Computed values

When S solute at the bcc Mo Σ13 (431)[-111] STGB (interstitial segregant, 0.99 atoms/nm² of boundary) is calculated with r2SCAN + Landauer transport (remark: this method missed its lab check on pure metals' clean boundaries; may not be converged), the ΔRA relative to the clean boundary is 0.048 fΩ m², the specific resistance is 0.858 fΩ m², the mean reflection coefficient for electrons is 50.4 % and the conductance per area from the Landauer formula is 0.5876 ×10¹⁵ S/m².
When Cl substituting for Al at the Σ3 (112)[1-10] symmetric tilt grain boundary in CsCl-type NiAl (GB solute coverage = 2.49 atoms nm⁻²) is calculated with PBEsol + Landauer transport (remark: the same calculation in r2SCAN missed its lab check on pure metals' clean boundaries; may not be converged), the ΔRA relative to the clean boundary is 0.302 fΩ m², the specific resistance is 0.583 fΩ m², the mean reflection coefficient for electrons is 38.0 % and the conductance per area from the Landauer formula is 0.6516 ×10¹⁵ S/m².
When Sc segregated to the Σ11 (113)[1-10] symmetric tilt GB in face-centred cubic Cu (substituted for Cu, areal solute concentration 4.72 atoms/nm²) is calculated with r2SCAN + Landauer transport (remark: this method missed its lab check on pure metals' clean boundaries; may not be converged), the ΔRA relative to the clean boundary is 0.439 fΩ m², the specific resistance is 0.504 fΩ m², the mean reflection coefficient for electrons is 36.4 % and the conductance per area from the Landauer formula is 0.7214 ×10¹⁵ S/m².
We ran r2SCAN + Landauer transport on O at the asymmetric 70° grain boundary (10 -6 -4 1)/(8 -6 -2 -9) in hcp Ru (lowest arrangement found, 1.99 solute atoms per nm²) (remark: this method missed its lab check on pure metals' clean boundaries; the solute changed the boundary's structure) and found that its ΔRA relative to the clean boundary is 0.032 fΩ m², its specific resistance is 0.791 fΩ m², its R̄ (incident from (10 -6 -4 1) grain) is 52.7 %, its R̄ (incident from (8 -6 -2 -9) grain) is 58.4 % and its conductance per area from the Landauer formula is 0.7017 ×10¹⁵ S/m².
When Zn at the Σ11 (113)[1-10] symmetric tilt grain boundary in fcc Rh (substituting for Rh, 1.19 solute atoms per nm²) is calculated with LAK + Landauer transport (remark: the same calculation in r2SCAN missed its lab check on pure metals' clean boundaries; may not be converged), the ΔRA relative to the clean boundary is 0.046 fΩ m², the specific resistance is 0.233 fΩ m², the mean reflection coefficient for electrons is 35.6 % and the conductance per area from the Landauer formula is 1.532 ×10¹⁵ S/m².